PBE0@PBE run on SnGeO2 in Cm finished: calculated smallest direct gap = 3.675 eV
GGA-PBE run on MgZn5S6 in #8 finished: calculated smallest direct gap = 2.203 eV